First-principles data

| Formula | System | Functional | Principal ¹³C hyperfine value (smallest in size) [MHz] | Principal ¹³C hyperfine value (middle in size) [MHz] | Principal ¹³C hyperfine value (largest in size) [MHz] | Core-polarization part of the isotropic ¹³C hyperfine coupling [MHz] |
|---|---|---|---|---|---|---|
| 4H-SiC | (As_Si–C_i) defect complex, 4H polytype, charge 0, spin 1/2, on the hexagonal site of Si, about Cs symmetry, nucleus: C with 4 Si at 1.85 to 1.91 Å, 2.64 Å from the atom with the most spin, mean of 2 alike | DFT-HSE06 | 21.9 | 22.2 | 30.2 | -2.02 |